Simulation summary

compound & space group & method & remark & volume per atom [Å³/atom] \\
\hline
Hg$_4$Pb$_2$S$_3$Se$_3$ & P1 & DFT-PBEsol & doubtful: it relaxed to a cell whose proportions differ from the given one's by over 8% & 28.7 \\